compound & space group & case & theory & result & measured \\
\hline
orthorhombic NbW$_2$MoB$_4$ & Amm2, No. 38 & - & r2SCAN & enthalpy of formation -0.54 eV per atom & - \\
hexagonal V$_4$IrGaC$_2$ & P$\bar{6}$m2, No. 187 & - & r2SCAN & bulk modulus B$_0$ 237 GPa & - \\
rhombohedral Ni(OH)$_3$ & R3, No. 146 & compare: mixture & PBEsol & GGA-PBEsol atomic volume 6.66 Å³ per atom; energy of formation ΔE$_f$ (GGA-PBEsol) -0.966 eV per atom; largest magnetic moment on any atom in GGA-PBEsol 1.00 μB & Ni(OH)3 (phase not stated): formation enthalpy -669 kJ/mol (298 K, precipitated) \\
monoclinic MgBe$_2$S$_4$ & P2$_1$/c, No. 14 & - & r2SCAN & enthalpy of formation -1.11 eV per atom & - \\